Ga2Al2AsSb3 (P-4m2), In substituting for Ga, 1 in 8
functional: PET-OMat-S (machine-learned potential)
substitution energy: 0.13 eV

Mg3Nb6O11 (P-3m1), Sr substitutional on Mg (4-fold site), 1 in 6
functional: DFT-PBEsol
substitution energy: 0.37 eV

wurtz-kesterite Li2ZnGeSe4, Mg substitutional on Li (site 1 of 2), 1 in 8
functional: DFT (r2SCAN)
substitution energy: 0.81 eV

Ti2O3 (Immm), P substituting for O (site 1 of 2), 1 in 27
functional: MACE-MPA-0 (machine-learned potential)
substitution energy: 4.81 eV